ordered In0.5Al0.5N (No. 156), Ga incorporated on the In sublattice (site 3 of 3), site fraction 1/9
functional: DFT-PBEsol
substitution energy: -1.59 eV

dhcp aluminum, Pb at a substitutional site (site 1 of 2), doped at 1 in 36, biaxially strained by +2% in the (0001) plane
functional: PBE+D3(BJ)
remark: doubtful: it includes the strain energy of another functional's geometry
substitution energy: 1.54 eV